Calculated properties

## an O vacancy with added 2 F near the interface of amorphous HfO2 on amorphous InGaZn4O7, 1.0 Å into the amorphous HfO2 from interface 1
HISS results
remark: one site in one model; shallow levels aren't counted
stable charge q between the valence and conduction band edges of a-InGaZn4O7: 0.00 e

## H_i point defect near the interface of a-Al2O3 on a-InGaZn4O7, 4.5 Å from interface 1 in a-Al2O3, bonded to 1 O for q = +1 and to 2 Al for q = -1
HISS results
remark: one site in one model; shallow levels aren't counted
stable charge q between the valence and conduction band edges of a-InGaZn4O7: 1 e